First-principles data

[DFT-PBEsol] cubic MnNi2P [Fm-3m, #225]: softest optical mode frequency at q = 0 (negative if unstable) = 149.1 cm-1
[GFN1-xTB (tight binding)] tetragonal B2NP [P-4m2, #115], (001) biaxial strain, ε = -0.8%: calculated Eg^dir = 3.376 eV
[DFT (r2SCAN)] trigonal Pb3STe2 [P-3m1, #164]: G_Hill = 27.06 GPa, Young's modulus (Voigt–Reuss–Hill average) = 67.99 GPa, C11 = 80.47 GPa, C12 = 24.92 GPa, C13 = 35.11 GPa
[DFT-PBE] orthorhombic In2STe [Fmmm, #69], (100) biaxial strain, ε = +1%: energy difference ΔE with respect to the unstrained lattice = 0.679 meV per atom, half-trace of the in-plane stress tensor (compression negative) = 0.371 GPa
[PET-OMat-S (machine-learned potential)] monoclinic GeSe4Sn [P2_1/c, #14]: formation energy = -0.15 eV/atom
[PBE+D3(BJ)] monoclinic NiSbTe4 [P2/m, #10], +1.6% strain applied along the [100] axis: electronic DOS in a window of about ±0.2 eV centered on the Fermi energy = 0.597 states/eV per atom
[HSE06@PBE] trigonal Al2As2GaP [P3m1, #156], at 1.5 GPa: calculated Eg = 1.93 eV
[LAK] ScCo3C [Pm-3m]: volume = 11.2 Å^3/atom